Computed values

Formula  Symmetry  System  Method  Remark  Result
FeWO4Cl  P4/nmm  neutral Cl interstitial, 28-atom cell  PBEsol+DMFT  not the ground state  long-time d-shell moment in the paramagnet (maximum over sites) 4.721 μ_B; largest instantaneous d-shell moment m_inst 4.749 μ_B
Mn2Ga2Ge  No. 164  -  PBEsol+DMFT  -  long-time d-shell moment in the paramagnet (maximum over sites) 1.679 μ_B; largest instantaneous d-shell moment m_inst 2.479 μ_B; effective mass enhancement 3.825
A15 Nb3Pt  No. 223  Pb dopant on a Nb site (PbNb), dopant: Pb, 8.33%  PBEsol+DMFT  -  long-time d-shell moment in the paramagnet (maximum over sites) 0.160 μ_B; largest instantaneous d-shell moment m_inst 1.744 μ_B
TaNbFe2B2  No. 38  -  PBEsol+DMFT  -  long-time d-shell moment in the paramagnet (maximum over sites) 1.797 μ_B; largest instantaneous d-shell moment m_inst 2.329 μ_B
Co3Pd  No. 194  -  PBEsol+DMFT  -  long-time d-shell moment in the paramagnet (maximum over sites) 1.165 μ_B; largest instantaneous d-shell moment m_inst 1.737 μ_B; effective mass enhancement 3.076
Mg2NiAl3  No. 194  -  PBEsol+DMFT  -  long-time d-shell moment in the paramagnet (maximum over sites) 0.020 μ_B; largest instantaneous d-shell moment m_inst 0.941 μ_B
ZrNiGe(001)  No. 62  t_film = 3.6 Å  PBEsol+DMFT  -  long-time d-shell moment in the paramagnet (maximum over sites) 0.064 μ_B; largest instantaneous d-shell moment m_inst 1.014 μ_B; effective mass enhancement 1.116
MnPt2Al4(0001)  No. 166  t_film = 13.5 Å  PBEsol+DMFT  -  long-time d-shell moment in the paramagnet (maximum over sites) 2.323 μ_B; largest instantaneous d-shell moment m_inst 2.772 μ_B